First-principles data

1. rhombohedral potassium niobate, +1.6% biaxial strain in the (0001) plane: WC hole mass (harmonic mean over directions) 1.737 m_e
2. Fe2PCl in P4mm, +1% uniaxial strain along [110]: rev-vdW-DF2 net magnetic moment 1.1 μB/atom